Calculated properties

an O vacancy near the interface of amorphous SiO2 on amorphous InGaZnO4, 1.6 Å into the amorphous SiO2 from interface 1 by TASK (remark: one site in one model; a metastable level in HSE06; a nearby site is lower; a lower state of another sort isn't counted; the same calculation in HSE06 missed its lab check) → trap energy E_T − E_V for the +1/0 transition, with respect to the a-InGaZnO4 valence band 0.55 eV